Computed values

r²SCAN+rVV10 run on Ni (001) bonded to Ta-terminated TaN (0001) (tungsten carbide structure) finished: work of separation (WoS) = 6.25 J/m2, Wad (capped at 2γ_metal) = 5.83 J/m2, Young–Dupré contact angle = 0 °, interface distance d_int = 2.06 angstrom
HSE06 run on Al in place of Ga at the interface of Pt(311) on GaN(10-10), 2.02×10¹⁴ per cm² (remark: an idealized interface; the same calculation in r2SCAN failed its lab check on Si and Ge) finished: n-type Schottky barrier height = 1.96 eV, p-type Schottky barrier height = 1.23 eV
r2SCAN run on crystalline Ti3AlC4 on amorphous HfO2 with 7 O/nm² between them (remark: a learned potential made the glass) finished: work function of the metal surface exposed by separating the interface = 5.609 eV
r²SCAN+rVV10 run on ScPt3 (100)/NiSb (10-11) finished: work of interfacial separation = 3.39 J/m2, minimum interfacial distance = 2.52 angstrom, V_CPD = 0.82 eV
r²SCAN with HSE06 band edges run on LuSi/Si (001), with W segregation (remark: this method failed its lab check) finished: φBn = 0.33 eV, φBp = 0.79 eV
r2SCAN run on a-Si0.5Zn0.5O0.91N0.39 deposited on Si (remark: a learned potential made the glass; this method failed its lab check) finished: gate insulator density ρ_ins = 3.572 g cm⁻³, gate dielectric optical permittivity ε_opt = 3.122
r²SCAN+rVV10 run on In2Se3-tet/PtSTe vdW heterojunction finished: binding energy per unit area = 13.33 meV/Å^2, vertical distance between the layers = 3.692 angstrom, interface dipole (ID) = 0.028 eV
a dielectric-dependent hybrid + SOC run on interface of SrGeO3 with La0.5Bi0.5GaO3, (001) orientation, at the in-plane lattice constant of SrTiO3 finished: Ev(SrGeO3) - Ev(La0.5Bi0.5GaO3) = -0.549 eV, computed band gap Eg of SrGeO3 = 2.206 eV, computed band gap Eg of La0.5Bi0.5GaO3 = 4.110 eV
r²SCAN+rVV10 run on Y5Si3 (0001)/KLaS2 (0001) finished: minimum interfacial distance = 2.74 angstrom, dipole-induced potential shift at the interface = 2.42 eV
r2SCAN run on As-for-Si substitution at the TiSi2(010)/Si(001) interface, TiSi2 in the C54 phase, 1.35×10¹⁴ per cm² (remark: an idealized interface; this method failed its lab check) finished: n-type Schottky barrier height = 0.27 eV, p-type Schottky barrier height = 0.51 eV
r²SCAN with HSE06 band edges run on film of CuPt on a-Al2O3 (remark: a learned potential made the glass; doubtful) finished: φBp = 3.437 eV
r²SCAN+rVV10 run on tetragonal MoO2 (100)/ZnWO4 (010) finished: minimum interfacial distance = 1.87 angstrom, dipole-induced potential shift at the interface = 1.18 eV